[r2SCAN] Ba₂SiTe₄ (space group P2₁/m): modulus of rigidity (Hill average) = 10.71 GPa, isotropic Young's modulus in the Voigt–Reuss–Hill (VRH) scheme = 27.90 GPa, Voigt-Reuss-Hill Poisson ratio ν_VRH = 0.303, longitudinal acoustic velocity (polycrystalline average) = 2.739 km s⁻¹, S-wave velocity of the polycrystalline material = 1.457 km s⁻¹, elastic Debye temperature θD = 143.9 K
[r2SCAN] ordered Mg₀.₄Cd₀.₆Te (space group Imm2): heat of formation = -0.76 eV/atom